Calculations on TiSnSe₄ (space group P2/m) with optB88-vdW yield a compression modulus of 33 GPa.

With GFN1-xTB (tight binding), we obtain for W₃MoS₈ (space group P6̄m2) (remark: doubtful: it relaxed to a cell whose proportions differ from the given one's by over 8%) a compression modulus of 61 GPa.

Calculations on Sn₂PbSi₅ (space group P4̄2m) with r²SCAN yield a compression modulus of 66 GPa.

With Stillinger-Weber (force field), we obtain for Cd₂Hg₅Se₇ (space group R3m) a compression modulus of 52 GPa.

Calculations on CoIr₂Si₆ (space group I4/mmm) with PET-OMat-S (machine-learned potential) yield a compression modulus of 163 GPa.

With MACE-MPA-0 (machine-learned potential), we obtain for cristobalite-type AlPO₄ (space group I4̄) a compression modulus of 23 GPa. When AlPO4 (α-quartz type, P3121) is measured, the bulk modulus is 29.3 GPa (298 K, adiabatic, Hill average from single-crystal constants, ultrasonic pulse).

Calculations on ZnHgSeTe (space group R3m) with SevenNet-0 (machine-learned potential) yield a compression modulus of 40 GPa.

Calculations on Ti₂NbAlC₂ (space group P3m1) with SevenNet-0 (machine-learned potential) yield a compression modulus of 167 GPa.

Calculations on zinc-blende AlSb (with the lattice vectors of GaSb) with PBE+D3(BJ) yield a compression modulus of 57 GPa. Experimentally, unstrained AlSb (zincblende, F-43m) has a bulk modulus of 58.2 GPa.

With PBE+D3(BJ), we obtain for S (space group P3₂21) a compression modulus of 19 GPa. In the lab, S (orthorhombic, Fddd) shows a bulk modulus of 7.7 GPa.

With LDA, we obtain for WRh (space group P6̄m2) a compression modulus of 333 GPa.

With PET-OMat-S (machine-learned potential), we obtain for Ru4Ge3Si (space group R3) a compression modulus of 172 GPa.